Simulation summary

We ran HSE06 ΔSCF on an O atom (bonded to 3 Ga at 1.83 to 1.95 Å; 2.9 Å from the defect's centre; 3.5 Å into the β-Ga2O3 from the interface) at an O vacancy with added H (charge +1; 1.0 Å into the β-Ga2O3 from the interface) in a stack of amorphous Al₂O₃ on (-201) β-Ga₂O₃ (remark: atoms' shifts narrowly missed their lab check; one small model of the interface; the glass has partly ordered) and found that its core-level O 1s binding-energy shift (relative to the mean line inside the β-Ga2O3 without the defect) is 0.58 eV.

When an O atom (bonded to 1 Ga at 1.88 Å, 2 Zn at 1.99 to 2.13 Å and 1 Al at 2.04 Å; 2.9 Å from the defect's centre; 2.1 Å into the amorphous InGaZn4O7 from the interface) at N on O's site with added H (charge 0; 1.7 Å into the amorphous InGaZn4O7 from the interface) in a stack of Al₂O₃ on InGaZn₄O₇ (both amorphous) is calculated with PBEsol ΔSCF on HSE06 geometries (remark: atoms' shifts narrowly missed their lab check; one small model of the interface; a lower structure may be missing), the O 1s core-level shift with respect to the mean binding energy in the interior of a-InGaZn₄O₇ without the defect is 0.77 eV, the initial-state contribution to the O 1s core-level shift relative to the mean line position inside defect-free amorphous InGaZn₄O₇ is 0.46 eV and the final-state contribution to the O 1s core-level shift relative to the mean line inside defect-free amorphous InGaZn₄O₇ is 0.31 eV.

We ran HSE06 ΔSCF on r²SCAN+rVV10 geometries on an O atom (in C2H7HfO3; bonded to C and Hf; accepting an H bond from O; one of 2 alike) of the adsorbed product of the step O-Hf(OMe)3* + H2O → O-Hf(OH)(OMe)2* + MeOH (earlier: Hf(OMe)4 monomer binds at O-H and loses OMe as MeOH) on α-cristobalite SiO2(101) with 4.9 single silanols per nm² (coverage 0.61 per nm²) (remark: not checked against measurements; the product may have lower forms) and found that its binding-energy shift ΔEb of the O 1s photoemission peak, with O attached to C and Hf in gaseous hafnium(IV) methoxide as the reference is 0.29 eV.

When an O atom (bonded to 3 Al at 1.79 to 1.96 Å and 1 Hf at 2.39 Å; 1.9 Å into the amorphous Al2O3 from the interface) in a stack of HfO₂ on Al₂O₃ (both amorphous) is calculated with PBEsol ΔSCF on HSE06 geometries (remark: atoms' shifts narrowly missed their lab check; one small model of the interface; the band offset between the layers probably has the wrong sign), the O 1s binding energy shift relative to the average inside the amorphous HfO₂ is 1.21 eV, the O 1s binding-energy shift in the initial-state approximation, referenced to the mean line inside the amorphous HfO₂ layer is 0.32 eV and the final-state term of ΔEB(O 1s) relative to the mean line inside the a-HfO₂ is 0.89 eV.

When an O atom (in C10H14CuO4; bonded to C, and to 2 Mo of the surface; O-C 1.32 Å, O-surface Mo 2.17 to 2.22 Å) of the adsorbed product of the step Cu(acac)2 → Cu(acac)* + acac* on pristine molybdenum (110) substrate (0.89 nm⁻² coverage) is calculated with RPBE ΔSCF on r²SCAN+rVV10 geometries (remark: not checked against measurements; the product may have lower forms), the O 1s binding energy shift relative to O bonded to 2 H in gas-phase H₂O, with the work function of the adsorbate-free surface added is -3.31 eV.

When an O atom (of a hydroxyl; neighbours Zn at 1.99 Å (which has 4 O), In at 2.17 Å (5 O), In at 2.59 Å (6 O); H at 1.010 Å; 1.01 Å from the defect) at interstitial H (charge +1; as a hydroxyl; nearest metals Zn at 2.4 Å, In at 2.6 Å, In at 2.7 Å, Zn at 2.8 Å and Ga at 2.9 Å) in amorphous phase of In-Ga-Zn-O with 2:2:1 cation stoichiometry is calculated with LAK ΔSCF on r²SCAN geometries (remark: a learned potential made the glass; without the cell's charged background, about 0.2 eV higher per unit of positive charge), the O 1s core-level shift (CLS) from the mean O binding energy in the pristine film is 0.93 eV.

When an O atom (in C9H10O3Ru; bonded to C) of reacted tricarbonyl(2,3-dimethylbutadiene)ruthenium (split into C8H10O2Ru (on Ru) and CO (on Ru)) on pristine ruthenium (0001) substrate (0.99 nm⁻² coverage) is calculated with PBEsol ΔSCF on r²SCAN+rVV10 geometries (remark: not checked against measurements; other products may be lower; a charge-transfer final state, so the main line may lie higher), the shift in oxygen 1s binding energy, after addition of the substrate's work function before adsorption, from that of oxygen bonded to carbon in Ru(dmbd)(CO)₃ vapour is -1.63 eV.

When an O atom (bonded to 3 Hf at 2.03 to 2.15 Å; 4.9 Å into the amorphous HfO2 from the interface) in a stack of (110) GaAs capped with HfO₂ is calculated with HSE06 ΔSCF (remark: atoms' shifts narrowly missed their lab check; one small model of the interface), the O 1s binding energy shift relative to the average inside the amorphous HfO₂ is -0.35 eV.

We ran LAK ΔSCF on r²SCAN geometries on an O atom (neighbours Zn at 2.03 Å (which has 5 O), In at 2.11 Å (5 O), In at 2.19 Å (6 O), Zn at 2.21 Å (5 O)) in amorphous InGaZnO4 (cooled at 3 K/ps) (defect-free, quenched sample 5) (remark: not checked against measurements; a learned potential made the glass) and found that its O 1s core-level shift (CLS) from the mean O binding energy in the pristine film is -0.85 eV.

We ran HSE06 ΔSCF on HSE06+D3(BJ) geometries on an O atom (bonded to 2 Al at 1.70 to 1.73 Å with an angle of 130°; 1.9 Å into the amorphous Al2O3 from the interface) in a stack of Al₂O₃ (amorphous) on MoS₂ (monolayer) (remark: atoms' shifts narrowly missed their lab check; one small model of the interface) and found that its O 1s binding energy shift relative to the average inside the amorphous Al₂O₃ is -1.17 eV.

When an O atom (bonded to 3 Hf at 2.02 to 2.18 Å; 3.6 Å from the defect's centre; 3.0 Å into the amorphous HfO2 from the interface) at an O vacancy (charge 0; 0.9 Å into the amorphous HfO2 from the interface) in a stack of Si(001) with an overlayer of HfO₂ is calculated with HSE06 ΔSCF (remark: atoms' shifts narrowly missed their lab check; one small model of the interface), the ΔEB(O 1s) relative to the same atom in the defect-free system is 0.06 eV.

When an O atom (bonded to 1 Si at 1.61 Å and 1 Al at 1.72 Å with an angle of 122°; 4.0 Å from the defect's centre; 0.8 Å into the amorphous SiO2 from the interface) at interstitial H (charge -1; 0.3 Å into the amorphous SiO2 from the interface) in a stack of Al₂O₃ on SiO₂ (both amorphous) is calculated with PBEsol ΔSCF on HSE06 geometries (remark: atoms' shifts narrowly missed their lab check; one small model of the interface; includes a wider rearrangement of the stack; atoms move off their sites; includes this model's interface dipole; not converged with the cell's size), the O 1s core-level shift with respect to the mean binding energy in the interior of a-Al₂O₃ without the defect is -1.08 eV and the initial-state contribution to the O 1s core-level shift relative to the mean line position inside defect-free amorphous Al₂O₃ is -1.38 eV.